At the r²SCAN, without spin-orbit coupling, over all directions level, BeNa2SiSe4 (space group C2/c) shows a conduction-band effective mass of 0.65 m_0.
According to HSE06, as a correction to r²SCAN+rVV10, the (110) surface of Cu3VTe2S2 (space group Cmm2) (against: TiO2) has an ionization energy (HSE06) of 4.53 eV and an E_vac − E_C (HSE06) of 3.29 eV.